First-principles data

r2SCAN meta-GGA predicts that a neutral missing Si atom (site 1 of 4) in ordered Si0.5Sn0.5 (space group P3m1) (simulation box of 32 atoms) has a mean outward relaxation of the nearest neighbours around the defect of -0.173 Å and a greatest distance moved by any host atom of 0.381 Å.

r2SCAN meta-GGA predicts that a neutral missing W atom in WPt6Zn (space group P4/mmm) (simulation box of 32 atoms) has a mean outward relaxation of the nearest neighbours around the defect of 0.013 Å and a greatest distance moved by any host atom of 0.065 Å.

r2SCAN meta-GGA predicts that a neutral missing Mg atom (site 1 of 2) in MgCd2Te3 (space group P3m1) (simulation box of 36 atoms) has a mean outward relaxation of the nearest neighbours around the defect of -0.173 Å and a greatest distance moved by any host atom of 0.251 Å.

r2SCAN meta-GGA gives a neutral Co vacancy (next to 6 Co and 6 Cu) in Co4NiCu3 (space group R-3m) (32-atom cell) a mean outward relaxation of the nearest neighbours around the defect of -0.026 Å and a greatest distance moved by any host atom of 0.066 Å.

r2SCAN meta-GGA gives a neutral H vacancy in ferroelectric RbH2PO4 (space group Fdd2) (32-atom cell) a mean outward relaxation of the nearest neighbours around the defect of 0.075 Å and a greatest distance moved by any host atom of 0.104 Å.

r2SCAN+D3(BJ) predicts that a neutral Bi antisite on the Sb site (site 2 of 4) in Bi2Sb4SeTe8 (space group P3m1) (simulation box of 45 atoms) has a mean outward relaxation of the nearest neighbours around the defect of 0.061 Å and a greatest distance moved by any host atom of 0.105 Å.

r2SCAN meta-GGA gives a neutral missing Ru atom (site 2 of 2) in Ru2CoNiAl4 (space group P4/mmm) (simulation box of 32 atoms) a mean outward relaxation of the nearest neighbours around the defect of -0.063 Å and a greatest distance moved by any host atom of 0.063 Å.

HSE06 hybrid DFT gives a neutral Se vacancy (next to 2 Al and 1 Ga) in GaAlSSe2 (space group Cc) (30-atom cell) a mean outward relaxation of the nearest neighbours around the defect of -0.160 Å and a greatest distance moved by any host atom of 0.859 Å.

r2SCAN meta-GGA gives a neutral Ti-on-Zn antisite in B2 TiZn (space group Pm-3m) (32-atom cell) a mean outward relaxation of the nearest neighbours around the defect of 0.037 Å and a greatest distance moved by any host atom of 0.064 Å.

r2SCAN meta-GGA gives a neutral Ag antisite on the Te site (next to 4 Ag and 2 Sb) in Ag3SbTe4 (space group C2/m) (simulation box of 24 atoms) a mean outward relaxation of the nearest neighbours around the defect of -0.086 Å and a greatest distance moved by any host atom of 0.240 Å.

r2SCAN meta-GGA predicts that a neutral missing O atom in AuO (space group C2/c) (simulation box of 32 atoms) has a mean outward relaxation of the nearest neighbours around the defect of -0.319 Å and a greatest distance moved by any host atom of 0.760 Å.

r2SCAN meta-GGA predicts that a neutral missing Mg atom in MgRuAs (space group P4/nmm) (simulation box of 24 atoms) has a mean outward relaxation of the nearest neighbours around the defect of 0.006 Å and a greatest distance moved by any host atom of 0.132 Å.

r2SCAN meta-GGA gives a neutral Se antisite on the Ag site in RaAg2SnSe4 (space group I222) (simulation box of 32 atoms) a mean outward relaxation of the nearest neighbours around the defect of 0.083 Å and a greatest distance moved by any host atom of 0.229 Å.

r2SCAN meta-GGA gives a neutral missing Sr atom in SrCaMgPSb (space group Cmc21) (simulation box of 30 atoms) (remark: doubtful: the result may have an error that comes from the set-up or the analysis) a mean outward relaxation of the nearest neighbours around the defect of 0.020 Å.

DFT (PBEsol) predicts that a neutral Ir vacancy (5-fold site) in NpIr2Si2 (space group Cmme) (30-atom cell) (remark: not the ground state) has a mean outward relaxation of the nearest neighbours around the defect of -0.277 Å and a greatest distance moved by any host atom of 0.307 Å.

r2SCAN meta-GGA gives a neutral missing Ga atom in ordered Ga0.4Al0.6Sb (space group I-4m2) (simulation box of 30 atoms) a mean outward relaxation of the nearest neighbours around the defect of -0.196 Å and a greatest distance moved by any host atom of 0.212 Å.